DFT results

[DFT-r2SCAN] amorphous InGaZnO4, O atom (bonded to 3 In at 2.02 to 2.21 Å), defect-free, quenched sample 4 (remark: such values missed their lab check; a learned potential made the glass): ¹⁷O C_Q = 5.36 MHz, ηQ = 0.76